Computed values

Formula	Space group	System	Functional	Density of states within about 0.2 eV of the Fermi energy [states/eV per atom]
Ru7Ag	Fmm2	keeping the Co7Ag lattice	mBEEF	0.771